| compound | symmetry | system | method | remark | result |
|---|---|---|---|---|---|
| Au₂Cu₂Pt | Cmmm | - | r²SCAN | - | field gradient Vzz (Au) -4.28 ×10²¹ V/m²; field gradient's asymmetry (Au) 0.68; quadrupole coupling size (Au) 56.6 MHz; highest NQR line (Au) 30.4 MHz |
| WTi | P4/nmm | - | r²SCAN | - | elastic constant (C44) 51.6 GPa |
| PtRh₂Ru | P4/mmm | - | r²SCAN | - | field gradient Vzz (Pt) 5.42 ×10²¹ V/m²; field gradient's asymmetry (Pt) 0.00 |
| AcBiAs2 | Pm | - | r2SCAN+rVV10 | - | states at Fermi level with spin-orbit coupling 0.02 per eV per atom |
| TiGe₂O₆ | C2/c | vanadium at the titanium position, in the growth that favours it most | r2SCAN with HSE06 band edges | - | formation energy with Fermi level at valence band top (charge 0) 0.59 eV |
| V₃OF₁₁ | P2₁ | - | r2SCAN+U+rVV10 | - | energy above hull 13 meV/atom |
| CrHfAs | P6̄2m | - | r2SCAN with spin–orbit coupling | - | magnetic anisotropy constant -0.24 MJ/m³; magnetic anisotropy energy -0.074 meV per magnetic atom |
| Cu5IrCl12 | C2/m | 193Ir Mössbauer spectrum | r2SCAN+rVV10 | - | quadrupole splitting (Ir) 1.17 mm/s; field gradient Vzz (Ir) 7.51 ×10²¹ V/m²; field gradient's asymmetry (Ir) 0.27 |
| IrSrGe | P6₃/mmc | - | r²SCAN | - | quadrupole coupling size (Ir) 263 MHz; highest NQR line (Ir) 131 MHz |
| Ni₉CrZr₂ | P4/mmm | - | r2SCAN with spin–orbit coupling | - | magnetic anisotropy constant -0.52 MJ/m³; magnetic anisotropy energy -0.47 meV per magnetic atom |
| double perovskite TaAlSr₂O₆ | Fm3̄m | at 600 K | r²SCAN | - | four phonon percent of heat carrying phonons scattering 24; tunnelling percent of conductivity 21 |
| RhSc₆Sb₂ | P6̄2m | - | r²SCAN | - | spin wave stiffness 418 meV Å²; exchange stiffness 2.8 pJ/m |
| Au₃PtPdBa | P6̄m2 | 197Au Mössbauer effect | r²SCAN | - | quadrupole splitting (Au) 3.16 mm/s; field gradient Vzz (Au) 28.5 ×10²¹ V/m²; field gradient's asymmetry (Au) 0.53 |
| Tb (0001) on a PbSe (100) substrate | - | - | r2SCAN+rVV10 with HSE06 band edges | this method failed a lab check: a barrier's change between two metals on one substrate; 4f levels left out | electron barrier 0.02 eV; hole barrier 0.14 eV |
| CuCl (100)/ZnGeP₂ (100) interface, lattice match 2 | - | - | r2SCAN+rVV10 with dielectric-dependent hybrid r2SCAN band edges | this method missed its lab check | valence offset (film less substrate) -0.77 eV; conduction offset (film less substrate) 0.39 eV |
| FeV₃Nb₂ | P6₃/mmc | - | r²SCAN | - | Curie Weiss temperature 85 K |
| a-SiO₂ covered by Fe | - | - | r²SCAN | a learned potential made the glass | unrelaxed work of separation 1.627 J/m² |
| bilayer with Cu₂WS₄ on top of Bi₂Se₃ | - | - | HSE06 with a spin-orbit shift | - | computed lower sheet's gap 0.792 eV; computed upper sheet's gap 2.485 eV |
| AlAsO4 | I-4 | at 600 K | r²SCAN | - | lattice thermal conductivity within one 100 nm grain (a) 6.4 W/(m K); lattice thermal conductivity within one 100 nm grain (b) 6.4 W/(m K); lattice thermal conductivity within one 100 nm grain (c) 3.8 W/(m K) |
| α-ZnP2 | P43212 | holes | HSE06 with spin–orbit coupling | - | Seebeck coefficient at 300 K (doping 1e+18 per cm³) 565 μV/K; Seebeck coefficient at 300 K (doping 1e+19 per cm³) 368 μV/K; Seebeck coefficient at 300 K (doping 1e+20 per cm³) 186 μV/K; Seebeck coefficient at 300 K (doping 1e+21 per cm³) 66 μV/K |
| C₂₄H₈ | Cmc2₁ | - | r2SCAN+rVV10 | - | mean Bader charge (C) -0.03 e; mean Bader charge (H) 0.08 e |
| SrBa₂BN₃ | P4/mmm | - | HSE06 with spin–orbit coupling | - | undoped Seebeck coefficient with scattering by density of states (900 K) -976 μV/K |
| Ruddlesden-Popper TiSr₂O₄ | - | on the r2SCAN structure | G0W0 from r2SCAN | - | computed least direct gap 4.08 eV |
| MnRh4Al5 | P4/mmm | - | r2SCAN with spin–orbit coupling | - | orbital moments (spins along c, Mn) 0.029 μB; orbital moments (spins along a, Mn) 0.008 μB |